Calculated properties

| Formula | Space group | Case | Method | Isotropic part of the nitrogen-14 hyperfine tensor [MHz] | b(¹⁴N) in A∥ = a + 2b [MHz] | ¹⁴N NQCC [MHz] | η$_Q$ | Atomic spin population (Voronoi partitioning) [electrons] | s contribution to the site's PAW-sphere spin magnetisation [electrons] |
|---|---|---|---|---|---|---|---|---|---|
| beta-silicon nitride | P6$_3$/m | Fe$_\text{i}$ center, charge -2, spin 1, about Cs symmetry, nucleus: N with 3 Si at 1.75 to 1.79 Å, 2.45 Å from the atom with the most spin | HSE06 | 2.05 | 0.58 | -1.66 | 0.06 | 0.006 | 0.001 |